SevenNet-0 (machine-learned potential) run on LiBiO2 (R-3m) finished: elastic stiffness constant C11 = 105.2 GPa, elastic stiffness constant C12 = 53.70 GPa, elastic stiffness constant C13 = 26.08 GPa, elastic stiffness constant C33 = 93.79 GPa, elastic stiffness constant C44 = 15.05 GPa
HSE06@PBE run on HfSn2SSe5, freestanding sheet finished: theoretical band gap = 1.00 eV
r²SCAN run on Pb2ZrSnO6 (P4mm) finished: hole eff. mass (directional harmonic avg.) = 1.081 m_e
LAK run on MoSe2, sheet, +2% biaxial strain in its plane finished: electron affinity (EA) = 4.37 eV
PBE0@PBE run on YLuSi2O7 (C2) finished: theoretical band gap = 7.41 eV
MS2 run on CdSTe4 (Pmn21) (remark: doubtful: it includes the strain energy of another functional's geometry) finished: formation energy from the elements = 0.10 eV/atom
PBEsol run on TaNb5N6 (C2/m), +2% biaxial strain parallel to (001) (remark: doubtful) finished: ΔE vs. the undeformed cell = 15.80 meV atom⁻¹
r²SCAN run on MgS (P3m1), +2% (0001) biaxial strain, out-of-plane dimension fixed finished: minimum optical phonon frequency ω_min at the Γ point (imaginary modes negative) = 38.99 cm^-1, average electronic part of the relative permittivity = 3.750, mean long-wavelength refractive index = 1.937, refractive index difference ne − no = 0.001 [observed: unstrained MgS (Fm-3m): refractive index 2.268 (at 589 nm, 298 K); unstrained MgS (rock salt, Fm-3m): electronic permittivity 5.1]
CHGNet 0.3.0+D3(BJ) (machine-learned potential) run on InF3 (Pm-3m) (remark: without LO-TO splitting) finished: maximum zone-center phonon frequency (no LO-TO splitting) = 476 cm^-1
PBEsol run on W6PtCo (Pm-3) finished: average DOS within approximately ±0.2 eV of the Fermi level = 1.063 states/eV per atom, spin polarization ratio near the Fermi energy = -15.77 %
PBE run on Li4Rh2ZnPb (R3m) finished: average DOS within approximately ±0.2 eV of the Fermi level = 0.317 states/eV per atom
PBE+D3(BJ) run on Zn2InAl3O8 (Cm), -4.5% biaxial strain in the (100) plane, other dimensions held (remark: doubtful) finished: hole eff. mass (directional harmonic avg.) = 2.036 m_e
AM05 run on CuNi7 (Fm-3m) finished: magnetic moment per atom = 0.48 μB per atom
AM05 run on NbNiSi (F-43m) finished: formation energy from the elements = -0.41 eV/atom
EAM (force field) run on PtAgCuAl (Pmmm), +2% biaxial strain in the (001) plane (remark: doubtful: it relaxed to a cell whose proportions differ from the given one's by over 8%) finished: atomic volume = 14.8 Å³ per atom
revTPSS run on HfZrN2 (P4/mmm) finished: atomic volume = 11.8 Å³ per atom
PBE+D3(BJ) run on ScBP2 (P-3m1) finished: density ρ = 3.531 g/cm^3, average nearest-neighbor distance ⟨dNN⟩ = 2.160 Å, cell length a = 3.218 Å, c lattice constant = 12.34 Å, average first-shell bond length around the Sc site = 2.568 Å
mBJ run on YSc2InN4 (I4/mmm), ε_[110] = -3%, uniaxial finished: theoretical band gap = 1.34 eV
PBE run on In3As2Sb (Imm2), ε_[100] = -1%, uniaxial finished: ΔE vs. the undeformed cell = 0.631 meV atom⁻¹, uniaxial stress (tension positive) = -0.632 GPa
HSE06@PBE run on Cd3F2Br2Cl2 (Fmmm), +2% strain along the [010] axis, no transverse cell relaxation finished: theoretical lowest direct bandgap = 3.440 eV
LDA run on Ag3Sb (Pmm2), ε_[100] = -1.6%, uniaxial finished: average DOS within approximately ±0.2 eV of the Fermi level = 0.268 states/eV per atom, Fermi velocity averaged over the Fermi surface = 9.495 10⁵ m/s, ΔE vs. the undeformed cell = 1.566 meV atom⁻¹, uniaxial stress (tension positive) = -1.421 GPa
LDA run on Al4Sb3N (P-43m) finished: average DOS within approximately ±0.2 eV of the Fermi level = 0.362 states/eV per atom
r²SCAN+rVV10 run on Mo2PS2 (R-3m) finished: atomic volume = 16.6 Å³ per atom
PBEsol run on Sr2MnO3Cl (P4/nmm), no spin finished: average DOS within approximately ±0.4 eV of the Fermi level = 0.676 states/eV per atom, energy relative to the FM-initialized state = 1087 meV per Mn atom
PBE run on MnFeCoNi5 (Pmm2), +2.4% biaxial strain parallel to (001) finished: magnetic moment per atom = 1.32 μB per atom
GFN1-xTB (tight binding) run on SnSi11 (C2) finished: G_VRH = 43.37 GPa, VRH Young's modulus = 111.1 GPa, polycrystalline Poisson's ratio ν (Hill average) = 0.281, empirically estimated Vickers hardness = 6.549 GPa, polycrystalline P-wave velocity = 7.375 km s⁻¹
PBE run on NbWAl10 (P312), +1% biaxial strain parallel to (0001) (remark: doubtful) finished: average DOS within approximately ±0.4 eV of the Fermi level = 0.306 states/eV per atom
HSEsol run on CsCrP2Se7 (C2), ε_[100] = +1%, uniaxial finished: theoretical band gap = 2.01 eV
PET-OMat-S (machine-learned potential) run on Li16TaNbP8O (R3), +1% biaxial strain parallel to (0001) finished: ΔE vs. the undeformed cell = 0.798 meV atom⁻¹, average in-plane stress (tensile positive) = 0.783 GPa
MEAM (force field) run on TiAl (P-6m2), +1% biaxial strain parallel to (0001) finished: ΔE vs. the undeformed cell = 1.700 meV atom⁻¹, average in-plane stress (tensile positive) = 1.612 GPa
PET-OMat-S (machine-learned potential) run on TiMoSi (P-62m) finished: minimum optical phonon frequency ω_min at the Γ point (imaginary modes negative) = 97.45 cm^-1
PBE run on SrMnSbF (P4/nmm), +1.5% biaxial strain parallel to (001) finished: theoretical band gap = 0.59 eV